Computed values

[HSE06] wurtzite aluminium nitride (P6₃mc), iridium at the aluminum position (IrAl), charge -2, spin 1, about C3v symmetry, nucleus: N with 3 Al at 1.84 Å and 1 Ir at 2.03 Å, 2.03 Å from the atom with the most spin: net p spin on the atom (in its PAW sphere) = 0.066 electrons
[HSE06] monoclinic HfO2 (P21/c), C on O's site next to S on O's site, charge -1, spin 1/2, on the O site with 4 Hf at a mean 2.20 Å and the O site with 3 Hf at a mean 2.08 Å, about C1 symmetry, nucleus: O with 3 Hf at 2.02 to 2.18 Å, 4.25 Å from the atom with the most spin (remark: this charge is never the stable one): net p spin on the atom (in its PAW sphere) = 0.009 electrons
[HSE06] sapphire (aluminum(III) oxide), lanthanum-yttrium pair (LaAl–YAl), charge +1, spin 1/2, about C1 symmetry, nucleus: O with 2 Al at 1.88 to 1.95 Å, 1 O at 2.12 Å, 1 La at 2.20 Å and 1 Y at 2.26 Å, 2.12 Å from the atom with the most spin: net p spin on the atom (in its PAW sphere) = 0.363 electrons
[HSE06] monoclinic zirconium(IV) oxide (P2₁/c), chromium at the zirconium position (CrZr), charge -1, spin 3/2, about C1 symmetry, nucleus: O with 3 Zr at 2.08 to 2.14 Å, 2.79 Å from the atom with the most spin: net p spin on the atom (in its PAW sphere) = 0.008 electrons
[HSE06] ordered Hf₀.₅Zr₀.₅O₂ (Pc), manganese at the hafnium position (MnHf), polar orthorhombic phase, Hf and Zr in alternate (001) planes, charge +1, spin 2, about C1 symmetry, nucleus: O with 1 Mn at 1.90 Å, 1 Hf at 2.10 Å and 1 Zr at 2.26 Å, 1.9 Å from the atom with the most spin (remark: a state with opposed spins is lower; the ground state is unsure): net p spin on the atom (in its PAW sphere) = 0.125 electrons
[HSE06] β-gallium sesquioxide (C2/m), calcium-chlorine pair (CaGa–ClO), charge +2, spin 1, on the Ga site with 4 O at a mean 1.84 Å and the O site with 3 Ga at a mean 1.91 Å, about C1 symmetry, nucleus: O with 2 Ga at 1.85 to 1.90 Å and 1 Ca at 2.15 Å, 3.83 Å from the atom with the most spin: net p spin on the atom (in its PAW sphere) = 0.373 electrons